Calculated properties

When Cs2CdSeS [Ima2] is calculated with MACE-MPA-0 (machine-learned potential), the transverse speed of sound in a polycrystal is 1.252 km/s and the elastic Debye temperature is 124.5 K.
When Y$_6$AgAu$_3$In$_2$ [I4mm, No. 107] is calculated with SevenNet-0 (machine-learned potential), the transverse speed of sound in a polycrystal is 1.260 km/s and the elastic Debye temperature is 145.6 K.
When AgPd$_3$AuSn [P1, No. 1] is calculated with PET-OMat-S (machine-learned potential), the transverse speed of sound in a polycrystal is 1.586 km/s and the elastic Debye temperature is 207.6 K.
We ran HSE06 on CsRbTeF$_4$Br$_2$ [I$\bar{4}$m2, No. 119] and found that its transverse speed of sound in a polycrystal is 1.030 km/s and its elastic Debye temperature is 110.3 K.
We ran PET-MAD-S 1.6 (machine-learned potential) on Cs3Rb3H3Br2Cl [Cm] and found that its transverse speed of sound in a polycrystal is 1.460 km/s and its elastic Debye temperature is 145.4 K.
When CaMgSi$_2$Ge [Pm, No. 6] is calculated with PET-OMAD-S (machine-learned potential), the transverse speed of sound in a polycrystal is 2.377 km/s and the elastic Debye temperature is 280.4 K.
When RbKLaYO$_4$ [P2/m, No. 10] is calculated with SevenNet-0 (machine-learned potential), the transverse speed of sound in a polycrystal is 2.747 km/s and the elastic Debye temperature is 346.3 K.
When CsRb$_3$Na$_4$Se$_2$Te$_2$ [I4mm, No. 107] is calculated with PET-MAD-S 1.6 (machine-learned potential), the transverse speed of sound in a polycrystal is 1.706 km/s and the elastic Debye temperature is 173.4 K.
When Mn2FeMoO6 [R3, No. 146] is calculated with PBEsol (remark: doubtful), the transverse speed of sound in a polycrystal is 2.397 km/s and the elastic Debye temperature is 375.1 K.
When Sc$_2$Fe$_3$Ir [R$\bar{3}$m, No. 166] is calculated with PBEsol, the transverse speed of sound in a polycrystal is 2.823 km/s and the elastic Debye temperature is 387.9 K.
We ran HSE06 on RhPtAl2 [Cmmm] and found that its transverse speed of sound in a polycrystal is 2.894 km/s and its elastic Debye temperature is 402.5 K.
We ran PBEsol on Ta$_4$Pt [C2/m, No. 12] and found that its transverse speed of sound in a polycrystal is 2.078 km/s and its elastic Debye temperature is 270.6 K.
When CsInTe$_2$ [C2, No. 5] is calculated with PBEsol, the transverse speed of sound in a polycrystal is 0.954 km/s and the elastic Debye temperature is 86.74 K.
We ran PET-OMat-S (machine-learned potential) on MgIn$_2$Hf$_3$Ir$_6$ [Immm, No. 71] and found that its transverse speed of sound in a polycrystal is 2.369 km/s and its elastic Debye temperature is 306.9 K.
When Li$_2$Cd$_2$BrCl$_5$ [P1, No. 1] is calculated with PBEsol, the transverse speed of sound in a polycrystal is 1.885 km/s and the elastic Debye temperature is 225.2 K.
When Ca2CN2Cl2 [C2/m] is calculated with N12, the transverse speed of sound in a polycrystal is 3.096 km/s and the elastic Debye temperature is 393.9 K.